lithium tantalate (LiTaO3) in R3c, cleavage through a sheet of interstitial H in the (01-12) plane, LiNbO3-type structure, 7.12 H per nm² or 2 per primitive cell of the plane, neutral cell, cut between atomic planes 1.03 Å apart, with Li outermost on one side and O on the other by r²SCAN+rVV10 on r²SCAN geometries (remark: not checked against measurements; may depend on the slab's thickness) → change in relaxed work of separation per H atom (bulk-to-surface segregation energy, negative if embrittling) -1.17 eV, relaxed (W_sep − W_sep,pure)/W_sep,pure -51.7 %, relaxed W_sep (total for the two surfaces) 1.249 J/m²
iridium (Ir) in Fm-3m, cleavage through a sheet of interstitial H in the (111) plane, 5.21 H per nm² or 1 per 3 primitive cells of the plane, neutral cell, cut between atomic planes 2.22 Å apart by r²SCAN+rVV10 on r²SCAN geometries → change in relaxed work of separation per H atom (bulk-to-surface segregation energy, negative if embrittling) -1.62 eV, relaxed (W_sep − W_sep,pure)/W_sep,pure -22.8 %